First-principles data

formula & system & method & remark & net spin moment (charge state 0) [μB] & largest Hirshfeld spin of one atom, on Si (charge state 0) [μB] \\
\hline
S substituting for Si, plus added H, near the SiO$_{2}$/Si(001) interface in structural model 3 & 3.7 Å from interface 1 on the Si side & HSE06 hybrid DFT & one site in one model & 1 & 0.24 \\